At the r2SCAN+rVV10//rev-vdW-DF2 level, CH2C(C)CH on Ru(0001) with 3.9 preadsorbed O atoms per nm² (1.02 nm² cell) (remark: the same calculation in rev-vdW-DF2 missed its lab check on clean surfaces) shows a formation energy relative to CH4(g) and H2(g) of 5.17 eV and a change in adsorption energy relative to the clean surface (positive = weaker binding) of 0.86 eV.